Calculated properties

optB88-vdW//rev-vdW-DF2 gives the dissociation of adsorbed NH2NH into adsorbed NH2N and H on Ru(10-15) (remark: not checked against measurements) a ΔE_r (each adsorbed species calculated separately) of -0.12 eV.